Calculated properties

According to DD-RSH-CAM, the potassium interstitial (K(i)) in Hf1 O4 Si1 (space group I41/amd) (remark: this charge state isn't settled) has a minimum K–O interatomic distance in charge state -3 of 2.17 Å.
According to DD-RSH-CAM, K on Hf's site in HfZrO4 (space group P21) (an ordered alloy) (remark: this charge state isn't settled) has a minimum K–O interatomic distance in charge state +3 of 2.39 Å and a displacement of K from the lattice site in charge state +3 of 0.60 Å.